{"formula": "Sc2MnTeO8", "sg": "Cmmm", "xc": "r2SCAN", "highest spin moment of any atom [μB]": 2.651}
{"formula": "hexagonal Gd2O3", "sg": "P-3m1", "xc": "LDA", "highest spin moment of any atom [μB]": 6.867}
{"formula": "delafossite YCuO2", "sg": "R-3m", "case": "Ti_Y defect, 1 in 7", "xc": "r2SCAN", "remark": "doubtful: the run may have ended in a false, metastable or unconverged electronic or spin state", "highest spin moment of any atom [μB]": 0.738}
{"formula": "rhombohedral BiFeO3", "sg": "R3c", "experiment": "ordered moment 3.7 μB (perovskite, for Fe, neutron diffraction)", "xc": "r2SCAN+rVV10", "highest spin moment of any atom [μB]": 3.874}